Relaxed structures from a DFT study of the recoil ejection of HfCl from the surface of a rearranged form of bare monoclinic HfO2(001), then modified (added HCl: 2.8 per nm²)

They can include metastable forms, forms that only their symmetry keeps from distorting, and reference structures, such as a clean host or a free molecule. Many lattices were held, and may come from another functional. Learned potentials proposed many of the starting structures, and made any amorphous part.

A slab (3 Cl, 3 H, 32 Hf and 64 O atoms), relaxed in r2SCAN with the first 24 atoms held:
102
Lattice="10.179 0 0 0 10.3684 0 0 0 25.3" pbc="T T F"
O 4.043 3.686 2
O 9.132 3.686 2
O 4.043 8.87 2
O 9.132 8.87 2
O 1.29 1.035 2.263
O 6.38 1.035 2.263
O 1.29 6.219 2.263
O 6.38 6.219 2.263
Hf 2.806 4.949 2.895
Hf 7.896 4.949 2.895
Hf 2.806 10.133 2.895
Hf 7.896 10.133 2.895
Hf 0.106 2.399 3.099
Hf 5.196 2.399 3.099
Hf 0.106 7.583 3.099
Hf 5.196 7.583 3.099
O 1.55 3.67 3.667
O 6.64 3.67 3.667
O 1.55 8.854 3.667
O 6.64 8.854 3.667
O 3.633 1.3 3.998
O 8.723 1.3 3.998
O 3.633 6.484 3.998
O 8.723 6.484 3.998
O 3.917 3.978 4.601
O 8.994 3.966 4.6
O 3.918 9.165 4.579
O 9.004 9.151 4.576
O 0.892 6.764 4.932
O 0.879 1.588 4.991
O 5.957 1.608 4.998
O 5.967 6.782 4.967
Hf 2.479 7.976 5.441
Hf 2.459 2.822 5.47
Hf 7.535 2.826 5.484
Hf 7.545 8.002 5.468
Hf 4.735 0.242 5.831
Hf 9.838 0.219 5.807
Hf 4.764 5.428 5.821
Hf 9.838 5.438 5.778
O 1.199 4.161 6.292
O 6.32 4.18 6.333
O 1.192 9.282 6.323
O 6.304 9.353 6.318
O 3.183 1.325 6.735
O 8.286 1.303 6.72
O 3.235 6.508 6.687
O 8.297 6.481 6.709
O 8.687 9.033 7.129
O 3.598 9.054 7.135
O 8.637 3.84 7.238
O 3.539 3.855 7.207
O 0.534 6.271 7.513
O 5.63 6.261 7.601
O 0.43 0.951 7.659
O 5.528 1.025 7.667
Hf 2.005 4.952 8.088
Hf 7.158 5.003 8.131
Hf 2.026 10.052 8.101
Hf 7.181 10.185 8.087
Hf 4.407 7.642 8.44
Hf 9.533 7.629 8.406
Hf 9.395 2.335 8.473
Hf 4.254 2.352 8.487
O 0.739 3.618 8.935
O 5.76 3.738 8.958
O 5.974 8.857 9.026
O 0.856 8.779 9.094
O 7.773 1.389 9.347
O 2.963 6.403 9.266
O 2.698 1.188 9.351
O 8.02 6.616 9.352
O 3.292 8.976 9.736
O 8.339 9.256 9.708
O 3.086 3.837 9.864
O 8.186 4.042 9.947
O 0.348 6.485 10.032
O 5.368 6.735 10.203
O 10.172 1.51 10.301
O 5.038 1.581 10.326
Hf 6.973 7.909 10.63
Hf 6.588 2.829 10.726
Hf 1.484 2.768 10.794
Hf 4.196 5.278 10.831
Hf 1.907 7.622 10.793
Hf 3.591 0.291 11.043
Hf 9.31 5.393 11.104
Hf 8.751 0.396 11.225
O 0.357 4.048 11.746
O 5.631 4.245 11.738
O 2.066 9.398 11.84
O 7.552 6.223 11.923
O 3.02 6.385 11.858
O 7.519 1.645 11.972
O 2.665 1.719 11.959
H 6.831 5.556 12.051
O 8.086 8.94 12.074
Cl 5.245 9.228 12.262
H 1.457 9.737 12.536
Cl 0.219 7.083 12.783
H 8.17 8.732 13.013
Cl 10.081 0.485 13.272
